First-principles data

compound, space group, case, functional, remark, result, lab value
NaTaWO6, R3, -, r²SCAN, -, density 6.24 g/cm³; decomposition energy ΔEd (compound minus competing phases) 71 meV atom⁻¹; atomisation energy per atom 6.36 eV/atom, -
Co3Ni2Be4P, R-3m, -, r²SCAN, -, V/N 8.9 Å^3/atom, -
Be3OF4, P2/m, -, r²SCAN, -, theoretical band gap 8.81 eV, -
NbCuSiH, P4/nmm, -, r²SCAN, -, magnetic moment 0.00 μB per atom, -
WMnB, P4/mbm, no spin, r²SCAN, -, density 13.16 g/cm³; atomisation energy per atom 5.94 eV/atom; D(EF) 0.84 per eV per atom, -
AgMnCl3, P6322, -, r2SCAN+rVV10, -, theoretical band gap 2.76 eV, -
Ca6TeI10, P-1, -, r2SCAN+rVV10, -, V/N 39.9 Å^3/atom, -
BaFeH8, I-4m2, -, r²SCAN, -, q_Bader(H) -0.26 e, -
K2TiO3, Cmcm, -, r²SCAN, -, density 3.04 g/cm³; decomposition energy ΔEd (compound minus competing phases) -49 meV atom⁻¹; atomisation energy per atom 5.14 eV/atom, density 3.1 g/cm³
SrCoPH, P4/nmm, -, r²SCAN, the magnetic order is undecided, magnetic moment 0.14 μB per atom, -
ZrMnSbN, P4/nmm, -, r2SCAN+rVV10, -, largest atomic magnetic moment 3.85 μ_B; volume magnetization μ0M 0.00 T; absolute spin polarisation at the Fermi level 0.0 %; energy of the lowest non-ferromagnetic order relative to the ferromagnetic state -246 meV per magnetic atom, -
NaYCl4, Imma, -, r2SCAN+rVV10, -, magnetic moment 0.00 μB per atom, -
Rb2SeCl6, Fm-3m, -, r2SCAN+rVV10, -, theoretical band gap 2.55 eV, -
Pb2BrCl3, Pmn21, -, DD-RSH-CAM with spin-orbit coupling, -, theoretical DD-RSH-CAM Eg(min. direct) − Eg(fundamental) 0.24 eV, -
CdP2, Pna21, -, GGA-PBE, -, theoretical band gap 1.42 eV, CdP2 (phase not stated): band gap 1.93 eV (approximate)
Np2Ti, P6/mmm, -, r²SCAN, -, theoretical band gap 0.00 eV, -